Formula & Space group & System & Method & Result \\
\hline
hexagonal SrPdP (strontium palladium phosphide) & P6$_3$/mmc, No. 194 & (11$\bar{2}$0) slab, d$_{slab}$ = 10.2 Å & r2SCAN+SOC & electronic density of states near the Fermi level (within about 0.2 eV) 0.690 states/eV per atom \\
Mg-La-Y-Al compound MgLaYAl & - & (110)-oriented slab, thickness ≈ 8 Å, Ce substituted for the outermost La & PBEsol+SOC & electronic density of states near the Fermi level (within about 0.2 eV) 2.247 states/eV per atom; largest atomic spin magnetic moment 0.865 μB; maximum absolute m$_{orb}$ over all atomic sites 0.926 μB \\